AlGa4PAs4 (I-4m2) was studied in MACE-MPA-0 (machine-learned potential), where its elastic modulus C44 equals 48.67 GPa, its Poisson's ratio νH in the Hill approximation equals 0.282, its Vickers hardness predicted by an empirical model equals 5.574 GPa, its polycrystalline longitudinal sound velocity equals 5.146 km/s, its polycrystalline shear wave velocity equals 2.836 km/s and its θD from elastic constants equals 330.7 K.

Al4Ga4N4As3P (R3m) was studied in MACE-MPA-0 (machine-learned potential), where its elastic modulus C44 equals 32.18 GPa, its highest Γ-point phonon frequency of the simulation cell equals 602.3 cm-1 and its ΔE_mix vs. R3m GaAlNP and R3m GaAlNAs equals 5.107 meV/atom.

Zn3Mg2O5 (R3m) was studied in MACE-MPA-0+D3(BJ) (machine-learned potential), where its elastic modulus C44 equals 36.51 GPa.

Cu4Pt (R-3m) was studied in MEAM (force field), where its elastic modulus C44 equals 43.09 GPa, its Poisson's ratio νH in the Hill approximation equals 0.360, its polycrystalline longitudinal sound velocity equals 4.492 km/s, its polycrystalline shear wave velocity equals 2.103 km/s and its θD from elastic constants equals 301.7 K.

Within SevenNet-l3i5 (machine-learned potential), CoMnBaAs2 (I-4m2) is found to have an elastic modulus C44 of 27.63 GPa.

Within PET-OMAD-S (machine-learned potential), TiHfN2 (P4/nmm) is found to have an elastic modulus C44 of 106.6 GPa, a Poisson's ratio νH in the Hill approximation of 0.249, a polycrystalline longitudinal sound velocity of 6.654 km/s, a polycrystalline shear wave velocity of 3.845 km/s and a θD from elastic constants of 580.5 K.

SnCdNa2Te4 (I-42m) was studied in PET-OMAD-S (machine-learned potential), where its elastic modulus C44 equals 9.60 GPa and its Poisson's ratio νH in the Hill approximation equals 0.330.

AlScY2N4 (R3m) was studied in MACE-MPA-0 (machine-learned potential), where its elastic modulus C44 equals 110.1 GPa, its Poisson's ratio νH in the Hill approximation equals 0.261, its polycrystalline longitudinal sound velocity equals 7.958 km/s, its polycrystalline shear wave velocity equals 4.524 km/s and its θD from elastic constants equals 647.2 K.